[r2SCAN with HSE06 band edges] Ba2MgB6O12 [R-3], Tb on Ba's site (remark: further charges may be stable; 4f levels left out): transition level above valence band (+1/-1) = 5.40 eV, transition level below conduction band (+1/-1) = 1.79 eV, transition level above valence band (-1/-3) = 6.16 eV, transition level below conduction band (-1/-3) = 1.03 eV
[r2SCAN with HSE06 band edges] Y₄Zr₃O₁₂ [P1̄], oxygen vacancy defect (Vac(O)), site 2i at 0.17 0.43 0.57 (remark: further charges may be stable): unpaired electrons (charge +2) = 0.00, unpaired electrons (charge +1) = 1, unpaired electrons (charge 0) = 0.00, unpaired electrons (charge -1) = 1, unpaired electrons (charge -2) = 0.00